DFT results

extra O atom at an interstitial site near the amorphous Al2O3/amorphous InGaZnO4 interface, 2.3 Å into the amorphous Al2O3 from interface 1, bonded to 1 Al + 1 In + 1 O at charge +1, bonded to 2 Al + 1 In at charge -2; HSE06 hybrid DFT (remark: one site in one model; a metastable level; the glass itself may hold the carrier; includes a wider rearrangement of the stack; the defect moves or rebonds away from this site; not converged with the cell's size; this method missed its lab check); E(0/-1) − EV, with EV of amorphous InGaZnO4 1.75 eV; energy from the 0/-1 transition level up to the amorphous InGaZnO4 CBM 0.87 eV; E(0/-1) − EV, with EV of amorphous Al2O3 1.44 eV; energy from the 0/-1 transition level up to the amorphous Al2O3 CBM 4.00 eV